Calculated properties

## AsNdOZn(101) surface [P4/nmm, No. 129]
DFT-r2SCAN results
γ_surf: 0.9 J m-2

## Hf4N2Zn(131) surface [Cmcm, No. 63]
r2SCAN+rVV10 results
γ_surf: 2.4 J m-2

## Pr3Cu4Si4 [Immm], (013) surface
DFT-r2SCAN results
γ_surf: 1.4 J m-2

## N4Sc3Ta(10-11) surface [P63/mmc, No. 194]
DFT-r2SCAN results
γ_surf: 2.4 J m-2

## LiMgO4V(011) surface [Cmcm, No. 63]
r2SCAN+rVV10 results
γ_surf: 1.0 J m-2

## Ti2Zr(11-20) surface [P6/mmm, No. 191]
DFT-r2SCAN results
γ_surf: 1.9 J m-2

## La2IrCu [P21/m], (10-1) surface
DFT-r2SCAN results
γ_surf: 0.8 J m-2

## CaLiPb(10-12) surface [P-6m2, No. 187]
DFT-r2SCAN results
γ_surf: 0.7 J m-2

## BBeMo2(120) surface [Amm2, No. 38]
DFT-r2SCAN results
γ_surf: 3.6 J m-2

## Ag2Li2Sr(111) surface [P4/mmm, No. 123]
DFT-r2SCAN results
γ_surf: 0.6 J m-2

## Cd5SSe4(11-21) surface [P3m1, No. 156]
r2SCAN+rVV10 results
γ_surf: 0.5 J m-2

## Sc4BSe3 [Cmmm], (010) surface
DFT-r2SCAN results
γ_surf: 0.8 J m-2

## Rh5TaTi6(112) surface [P4/mmm, No. 123]
DFT-r2SCAN results
γ_surf: 2.1 J m-2

## CsFI2(110) surface [P4/mmm, No. 123]
r2SCAN+rVV10 results
γ_surf: 0.1 J m-2

## SrCaPb [Pnma], (102) surface
DFT-r2SCAN results
γ_surf: 0.7 J m-2

## Cs4O5Te(101) surface [I4, No. 79]
DFT-r2SCAN results
γ_surf: 0.2 J m-2

## BiMnO3(100) surface [Pnma, No. 62]
DFT-r2SCAN results
γ_surf: 0.7 J m-2

## Ca4S5Sn(114) surface [I4/mmm, No. 139]
DFT-r2SCAN results
γ_surf: 0.5 J m-2

## Cu17Sc2(10-11) surface [P63/mmc, No. 194]
DFT-r2SCAN results
γ_surf: 1.6 J m-2

## ClLaTe(210) surface [Pnma, No. 62]
r2SCAN+rVV10 results
γ_surf: 0.6 J m-2

## Ir5Ta4(101) surface [I4/mmm, No. 139]
DFT-r2SCAN results
γ_surf: 3.0 J m-2

## BO3PSr3(10-12) surface [P63/mmc, No. 194]
r2SCAN+rVV10 results
remark: may be polar
γ_surf: 1.5 J m-2

## F11I2Sb2(021) surface [C2, No. 5]
r2SCAN+rVV10 results
γ_surf: 0.2 J m-2

## Al2Si3Sr2(100) surface [C2/m, No. 12]
DFT-r2SCAN results
γ_surf: 0.7 J m-2

## AgAsIn2S2(001) surface [I-4m2, No. 119]
DFT-r2SCAN results
γ_surf: 0.3 J m-2

## FeGaMn(100) surface [Pnma, No. 62]
DFT-r2SCAN results
γ_surf: 1.7 J m-2

## Al3Sc5(110) surface [C2/m, No. 12]
DFT-r2SCAN results
γ_surf: 1.4 J m-2

## Fe2Co3Ge [P-3m1], (10-14) surface
DFT-r2SCAN results
γ_surf: 2.2 J m-2

## CdMg2Te5Zn2(10-2) surface [C2, No. 5]
r2SCAN+rVV10 results
γ_surf: 0.4 J m-2

## O6SrTeZr(0001) surface [P312, No. 149]
DFT-r2SCAN results
remark: may be polar
γ_surf: 1.9 J m-2

## Cd2O7Sb2(211) surface [Fd-3m, No. 227]
DFT-r2SCAN results
γ_surf: 1.8 J m-2

## Cu2GeS2Te2Zn(111) surface [C2, No. 5]
DFT-r2SCAN results
remark: may be polar
γ_surf: 0.4 J m-2